Calculated properties

We ran BEEF-vdW on rescaled rev-vdW-DF2 geometries on one Cu atom filling a monovacancy 4.3 Å beneath the Rh(111) surface (remark: the same calculation in rev-vdW-DF2 missed its lab check on pure metals) and found that its substitution energy (Cu taken from solid Cu, Rh returned to solid Rh) is 0.46 eV.
We ran rev-vdW-DF2 on Sb in place of one Mo atom in the top plane of the stepped Mo(321) surface (remark: this method missed its lab check on pure metals) and found that its substitution energy (Sb taken from gaseous SbH3 minus 3/2 H2, Mo returned to solid Mo) is -3.90 eV and its segregation energy (from the like site 4.0 Å deep, negative if this site is favored) is -3.32 eV.
We ran rev-vdW-DF2 on Ni in place of one Ti atom 1.0 Å below the Si-terminated C54-TiSi2(111) surface (axes a < b < c) (remark: this method missed its lab check on pure metals; the clean surface is partly reconstructed) and found that its substitution energy (Ni taken from ferromagnetic solid Ni, Ti returned to solid Ti) is 0.85 eV and its segregation energy (from the like site 4.7 Å deep, negative if this site is favored) is -1.19 eV.
When Ge in place of one Ru atom in the top plane of the Ru(10-10) surface is calculated with rev-vdW-DF2 (remark: this method missed its lab check on pure metals), the substitution energy (Ge taken from solid Ge, Ru returned to solid Ru) is -1.78 eV and the segregation energy (from the like site 4.6 Å deep, negative if this site is favored) is -2.11 eV.
We ran r2SCAN+rVV10 on rescaled rev-vdW-DF2 geometries on Si-terminated tetragonal MoSi2(112) with one Mo atom 3.1 Å below the surface replaced by Hf (remark: the same calculation in rev-vdW-DF2 missed its lab check on pure metals) and found that its substitution energy (Hf taken from solid Hf, Mo returned to solid Mo) is 0.88 eV and its segregation energy (from the like site 5.0 Å deep, negative if this site is favored) is -0.46 eV.
We ran BEEF-vdW on rescaled rev-vdW-DF2 geometries on a single Ta_Si defect 1.9 Å beneath the Si-terminated PtSi(011) surface (axes b < a < c) (remark: the same calculation in rev-vdW-DF2 missed its lab check on pure metals) and found that its substitution energy (Ta taken from solid Ta, Si returned to solid Si) is 1.77 eV and its segregation energy (from the like site 5.1 Å deep, negative if this site is favored) is -0.11 eV.
We ran rev-vdW-DF2 on Mg in place of one Si atom 2.7 Å below the Si-terminated IrSi(011) surface (axes b < a < c) (remark: this method missed its lab check on pure metals) and found that its substitution energy (Mg taken from solid Mg, Si returned to solid Si) is 1.19 eV.
When one Hf atom filling a monovacancy 3.8 Å beneath the Ir(100) surface is calculated with RPBE on rescaled rev-vdW-DF2 geometries (remark: the same calculation in rev-vdW-DF2 missed its lab check on pure metals; the real surface reconstructs, unlike this one), the substitution energy (Hf taken from solid Hf, Ir returned to solid Ir) is -2.13 eV.